Calculated properties

When tetragonal Ag<sub>4</sub>Cu<sub>3</sub>Al [I4/mmm] (under uniaxial strain of +1.2% in the [001] direction) is calculated with DFT (LDA), the electronic DOS in a window of about ±0.2 eV centered on the Fermi energy is 0.287 states/eV per atom. When rhombohedral Ag<sub>2</sub>CuAl<sub>4</sub> [R3m] ((0001) biaxial strain, ε = -3%) is calculated with DFT (LDA), the electronic DOS in a window of about ±0.2 eV centered on the Fermi energy is 0.291 states/eV per atom and the mean in-plane stress σ<sub>∥</sub> (positive = tensile) is -5.617 GPa. When monoclinic AgZnBi [C2/m] ((010) biaxial strain, ε = +2.4%) is calculated with optB88-vdW, the electronic DOS in a window of about ±0.2 eV centered on the Fermi energy is 0.277 states/eV per atom. When cubic HfPdCuIn [F-43m] is calculated with MS-PBEl, the electronic DOS in a window of about ±0.2 eV centered on the Fermi energy is 0.375 states/eV per atom and the average band velocity magnitude at E<sub>F</sub> is 5.317 10⁵ m/s. We ran vdW-DF3-opt1 on tetragonal BaCu<sub>2</sub>GaS<sub>4</sub> [I-42m] and found that its electronic DOS in a window of about ±0.2 eV centered on the Fermi energy is 0.448 states/eV per atom. When orthorhombic InCu<sub>5</sub>Sn<sub>2</sub> [Pmm2] is calculated with DFT-PBEsol, the electronic DOS in a window of about ±0.2 eV centered on the Fermi energy is 0.294 states/eV per atom. We ran hybrid DFT (HSE06) on tetragonal Au<sub>5</sub>Zn<sub>3</sub> [P4/mmm] (+1.5% (001) biaxial strain, out-of-plane dimension fixed) and found that its electronic DOS in a window of about ±0.2 eV centered on the Fermi energy is 0.197 states/eV per atom. When trigonal RbCuAlF<sub>6</sub> [P312] is calculated with rev-vdW-DF2 (remark: doubtful: the average over energy may be far from the value at the Fermi level itself, and can even change the other way), the electronic DOS in a window of about ±0.2 eV centered on the Fermi energy is 0.582 states/eV per atom. When HfRu2Cu [P4/mmm] is calculated with DFT-PBEsol, the electronic DOS in a window of about ±0.2 eV centered on the Fermi energy is 1.131 states/eV per atom, the average band velocity magnitude at E<sub>F</sub> is 3.377 10⁵ m/s, the Hill-averaged shear modulus G<sub>H</sub> is 93.25 GPa, the E<sub>Hill</sub> is 246.0 GPa, the C<sub>11</sub> is 317.8 GPa and the C<sub>12</sub> is 166.7 GPa. We ran HSEsol on FeSi-type PtAl and found that its electronic DOS in a window of about ±0.2 eV centered on the Fermi energy is 0.149 states/eV per atom. We ran DFT-PBEsol on orthorhombic TiFe<sub>5</sub>Co<sub>3</sub> [Imm2] (remark: doubtful) and found that its electronic DOS in a window of about ±0.2 eV centered on the Fermi energy is 0.697 states/eV per atom, its spin polarization near E<sub>F</sub> is -49.75 % and its largest atomic spin magnetic moment is 2.448 μ_B. When rhombohedral LaRu<sub>2</sub>FeO<sub>6</sub> [R3] is calculated with rSCAN, the electronic DOS in a window of about ±0.2 eV centered on the Fermi energy is 0.991 states/eV per atom, the spin polarization near E<sub>F</sub> is 3.67 % and the largest atomic spin magnetic moment is 3.890 μ_B. We ran DFT (LDA) on orthorhombic ZrV<sub>5</sub> [Cmmm] and found that its electronic DOS in a window of about ±0.2 eV centered on the Fermi energy is 1.725 states/eV per atom. We ran DFT (r2SCAN) on tetragonal CrCo<sub>2</sub>CuN [P4/mmm] (constrained to the CrCo<sub>2</sub>PdN lattice) and found that its electronic DOS in a window of about ±0.2 eV centered on the Fermi energy is 0.757 states/eV per atom, its spin polarization near E<sub>F</sub> is -15.31 % and its largest atomic spin magnetic moment is 2.837 μ_B. When tetragonal MnCoN<sub>2</sub> [I-42d] is calculated with SCAN+rVV10, the electronic DOS in a window of about ±0.2 eV centered on the Fermi energy is 0.644 states/eV per atom. We ran optPBE-vdW on hexagonal Y<sub>3</sub>Zn<sub>2</sub>In<sub>3</sub> [P-62m] and found that its electronic DOS in a window of about ±0.2 eV centered on the Fermi energy is 0.616 states/eV per atom.